1. V_O with added H near the a-SiO2/a-InGaZnO4 interface (model 2), in the amorphous SiO2, 0.4 Å away from interface 1: r2SCAN meta-GGA (remark: one site in one model; the passivant doesn't stay bonded at the defect; includes a wider rearrangement of the stack; an unsure charge correction; its depth differs with its charge; the same calculation in HSE06 missed its lab check) ε(+3/+1) − E_VBM, a-InGaZnO4 1.09 eV
2. near-interfacial H_i defect in an a-Al2O3/a-InGaZnO4 stack, 4.7 Å inside a-InGaZnO4 from interface 1, coordinated by 1 O (q = +1) or by 1 In and 1 Zn (q = -1): r2SCAN meta-GGA (remark: one site in one model; one charge is only metastable; includes a wider rearrangement of the stack; not converged with the cell's size; its depth differs with its charge; the same calculation in HSE06 missed its lab check) ε(+1/-1) − E_VBM, a-InGaZnO4 2.53 eV
3. near-interfacial H_i defect in an a-HfO2/a-InGaZnO4 stack, 0.3 Å inside a-HfO2 from interface 1, coordinated by 1 O (q = +1) or by 1 In and 1 Zn (q = -1): r2SCAN meta-GGA (remark: one site in one model; one charge is only metastable; its depth differs with its charge; the same calculation in HSE06 missed its lab check) ε(+1/-1) − E_VBM, a-InGaZnO4 2.71 eV